Calculated properties

We ran ωB97X-D3(BJ) on gaseous Ni(SiH3)Cp and found that its dipole moment is 3.24 D.
We ran ωB97M-V without VV10//ωB97X-D3(BJ) on gaseous LuMe2 (name: dimethyllutetium) and found that its dipole moment is 1.72 D.
When gaseous CHI3 (name: triiodomethane) is calculated with ωB97M-V without VV10//ωB97X-D3(BJ), the dipole moment is 0.57 D.
We ran PBE0-D3(BJ) on gaseous SbH2(NMe2) and found that its dipole moment is 0.46 D, its HOMO energy is -6.32 eV, its calculated HOMO-LUMO gap is 5.61 eV, its zero-point energy is 250.1 kJ/mol, its standard entropy at 298 K is 345 J/(mol K) and its harmonic wavenumber of the strongest infrared band is 1869 cm-1.
We ran scalar-relativistic r²SCAN on an isolated Sb⁰–W⁰ atom pair (lowest electronic state found, positive when W carries the partial positive charge) and found that its dipole moment (0.9 Å apart) is 1.20 D, its dipole moment (1 Å apart) is 1.31 D, its dipole moment (1.1 Å apart) is 1.21 D, its dipole moment (1.2 Å apart) is 0.97 D, its dipole moment (1.3 Å apart) is -0.05 D and its dipole moment (1.4 Å apart) is -0.34 D.
We ran scalar-relativistic r²SCAN on an isolated Tc⁰–La⁰ atom pair (lowest electronic state found, positive when La carries the partial positive charge) and found that its dipole moment (1.4 Å apart) is 1.05 D, its dipole moment (1.5 Å apart) is 1.34 D, its dipole moment (1.6 Å apart) is 1.68 D, its dipole moment (1.8 Å apart) is 2.44 D and its dipole moment (2 Å apart) is 3.97 D.
When an isolated F⁰–Te⁰ atom pair (lowest electronic state found, positive when Te carries the partial positive charge) is calculated with scalar-relativistic r²SCAN, the dipole moment (0.2 Å apart) is 4.14 D, the dipole moment (0.25 Å apart) is 3.75 D, the dipole moment (0.3 Å apart) is 2.36 D, the dipole moment (0.35 Å apart) is 0.75 D, the dipole moment (0.4 Å apart) is 0.57 D and the dipole moment (0.45 Å apart) is 1.21 D.
When gaseous PCl2(NH2) is calculated with PBE0-D3(BJ), the dipole moment is 2.64 D, the HOMO energy is -7.81 eV, the calculated HOMO-LUMO gap is 6.81 eV, the zero-point energy is 78.7 kJ/mol, the standard entropy at 298 K is 326 J/(mol K) and the harmonic wavenumber of the strongest infrared band is 522 cm-1.
When gaseous Ge(CH2Ph)Cl3 is calculated with PBE0-D3(BJ), the dipole moment is 2.91 D, the HOMO energy is -7.33 eV, the calculated HOMO-LUMO gap is 5.77 eV, the zero-point energy is 324.4 kJ/mol, the standard entropy at 298 K is 464 J/(mol K) and the harmonic wavenumber of the strongest infrared band is 432 cm-1.
When gaseous AsMe2Cl is calculated with PBE0-D3(BJ), the dipole moment is 2.72 D, the HOMO energy is -7.18 eV, the calculated HOMO-LUMO gap is 6.30 eV, the zero-point energy is 197.2 kJ/mol, the standard entropy at 298 K is 342 J/(mol K) and the harmonic wavenumber of the strongest infrared band is 388 cm-1.
We ran ωB97M-V without VV10//ωB97X-D3(BJ) on gaseous VO(OiPr) (name: isopropoxooxovanadium) and found that its dipole moment is 3.15 D.
When gaseous RuH(OOSi(OSiH3)3)(tmm)(CO)2 (tmm: trimethylenemethane) is calculated with ωB97X-D3(BJ) (remark: a species has a lower, rearranged form), the dipole moment is 5.32 D.
We ran ωB97M-V without VV10//ωB97X-D3(BJ) on gaseous SbH2(vinyl) (name: dihydrido(vinyl)antimony) and found that its dipole moment is 0.63 D.
We ran PBE0-D3(BJ) on gaseous Cu(acac)(CNMe) (CNMe: methyl isocyanide, acac: acetylacetonato) and found that its dipole moment is 4.55 D, its HOMO energy is -5.73 eV, its calculated HOMO-LUMO gap is 5.19 eV, its zero-point energy is 419.8 kJ/mol, its standard entropy at 298 K is 489 J/(mol K) and its harmonic wavenumber of the strongest infrared band is 2293 cm-1.
We ran scalar-relativistic r²SCAN on an isolated Ba⁰–W⁰ atom pair (lowest electronic state found, positive when W carries the partial positive charge) and found that its dipole moment (0.9 Å apart) is -5.81 D, its dipole moment (1 Å apart) is -4.65 D, its dipole moment (1.1 Å apart) is -3.22 D, its dipole moment (1.2 Å apart) is -1.68 D, its dipole moment (1.3 Å apart) is -1.08 D and its dipole moment (1.4 Å apart) is -1.25 D.
We ran scalar-relativistic r²SCAN on an isolated pair of neutral Pd and Xe atoms (lowest electronic state found, positive if the Xe end is positive) and found that its dipole moment (0.35 Å apart) is -3.76 D, its dipole moment (0.4 Å apart) is -4.19 D, its dipole moment (0.45 Å apart) is -4.36 D, its dipole moment (0.5 Å apart) is 0.39 D, its dipole moment (0.6 Å apart) is 0.25 D and its dipole moment (0.7 Å apart) is 0.81 D.
We ran scalar-relativistic r²SCAN on an isolated F⁰–Ta⁰ atom pair (lowest electronic state found, positive when Ta carries the partial positive charge) and found that its dipole moment (0.2 Å apart) is -2.64 D, its dipole moment (0.25 Å apart) is -3.52 D, its dipole moment (0.3 Å apart) is -3.16 D, its dipole moment (0.35 Å apart) is 0.43 D, its dipole moment (0.4 Å apart) is 1.27 D and its dipole moment (0.45 Å apart) is 1.42 D.
We ran scalar-relativistic r²SCAN on an isolated Fe⁰–Os⁰ atom pair (lowest electronic state found, positive when Os carries the partial positive charge) and found that its dipole moment (0.7 Å apart) is -0.49 D, its dipole moment (0.8 Å apart) is -0.48 D, its dipole moment (0.9 Å apart) is -0.46 D, its dipole moment (1 Å apart) is -0.36 D, its dipole moment (1.1 Å apart) is -0.30 D and its dipole moment (1.2 Å apart) is -0.23 D.
When gaseous AlMe2(CH2Ph) is calculated with PBE0-D3(BJ), the dipole moment is 0.34 D, the HOMO energy is -6.30 eV, the calculated HOMO-LUMO gap is 5.60 eV, the zero-point energy is 496.1 kJ/mol, the standard entropy at 298 K is 455 J/(mol K) and the harmonic wavenumber of the strongest infrared band is 748 cm-1.
When gaseous GeH2Et2 is calculated with PBE0-D3(BJ), the dipole moment is 0.79 D, the HOMO energy is -7.79 eV, the calculated HOMO-LUMO gap is 7.60 eV, the zero-point energy is 384.8 kJ/mol, the standard entropy at 298 K is 373 J/(mol K) and the harmonic wavenumber of the strongest infrared band is 2108 cm-1.
When gaseous Ru(OMe)2 (name: dimethoxoruthenium) is calculated with ωB97M-V without VV10//ωB97X-D3(BJ), the dipole moment is 1.43 D.
We ran ωB97M-V without VV10//ωB97X-D3(BJ) on gaseous IrI3 (name: iridium triiodide) (remark: a ground state's spin is unsure) and found that its dipole moment is 0.79 D.
When an isolated F⁰–S⁰ atom pair (lowest electronic state found, positive when S carries the partial positive charge) is calculated with scalar-relativistic r²SCAN, the dipole moment (0.1 Å apart) is 3.62 D, the dipole moment (0.125 Å apart) is 3.14 D, the dipole moment (0.15 Å apart) is 2.65 D, the dipole moment (0.2 Å apart) is 1.93 D, the dipole moment (0.25 Å apart) is 1.56 D and the dipole moment (0.3 Å apart) is 1.42 D.
When gaseous Zr(cyclo[NSiH2NHSiH2])(N(CH3)2)3 is calculated with ωB97X-D3(BJ), the dipole moment is 0.96 D.
We ran ωB97M-V without VV10//ωB97X-D3(BJ) on gaseous AlCl(OEt) (name: chloro(ethoxo)aluminium) and found that its dipole moment is 1.02 D.
We ran ωB97M-V without VV10//ωB97X-D3(BJ) on gaseous GaCl3(AsH3) (name: (arsine)trichlorogallium) and found that its dipole moment is 5.58 D.
When gaseous WOF is calculated with PBE0-D3(BJ), the dipole moment is 1.53 D, the HOMO energy is -7.09 eV, the calculated HOMO-LUMO gap is 3.90 eV, the zero-point energy is 11.0 kJ/mol and the standard entropy at 298 K is 297 J/(mol K).
We ran PBE0-D3(BJ) on gaseous SbH2Cl and found that its dipole moment is 2.35 D, its HOMO energy is -7.71 eV, its calculated HOMO-LUMO gap is 5.91 eV, its zero-point energy is 38.0 kJ/mol, its standard entropy at 298 K is 279 J/(mol K) and its harmonic wavenumber of the strongest infrared band is 1954 cm-1.
When an isolated As⁰–Hg⁰ atom pair (lowest electronic state found, positive when Hg carries the partial positive charge) is calculated with scalar-relativistic r²SCAN, the dipole moment (0.35 Å apart) is -2.60 D, the dipole moment (0.4 Å apart) is -3.11 D, the dipole moment (0.45 Å apart) is -2.05 D, the dipole moment (0.5 Å apart) is 0.68 D, the dipole moment (0.6 Å apart) is 2.93 D and the dipole moment (0.7 Å apart) is 3.64 D.
We ran PBE0-D3(BJ) on gaseous MoO2HI and found that its dipole moment is 1.96 D, its HOMO energy is -8.60 eV, its calculated HOMO-LUMO gap is 4.69 eV, its zero-point energy is 37.1 kJ/mol, its standard entropy at 298 K is 335 J/(mol K) and its harmonic wavenumber of the strongest infrared band is 1032 cm-1.
When an isolated I⁰–Hg⁰ atom pair (lowest electronic state found, positive when Hg carries the partial positive charge) is calculated with scalar-relativistic r²SCAN, the dipole moment (0.4 Å apart) is -2.72 D, the dipole moment (0.45 Å apart) is -0.25 D, the dipole moment (0.5 Å apart) is -0.38 D, the dipole moment (0.6 Å apart) is -1.78 D, the dipole moment (0.7 Å apart) is -1.46 D and the dipole moment (0.8 Å apart) is 0.35 D.
When an isolated pair of neutral N and Sc atoms (lowest electronic state found, positive if the Sc end is positive) is calculated with scalar-relativistic r²SCAN, the dipole moment (0.1 Å apart) is 2.41 D, the dipole moment (0.125 Å apart) is 4.58 D, the dipole moment (0.15 Å apart) is 4.42 D, the dipole moment (0.2 Å apart) is 3.99 D, the dipole moment (0.25 Å apart) is 3.43 D and the dipole moment (0.3 Å apart) is 2.62 D.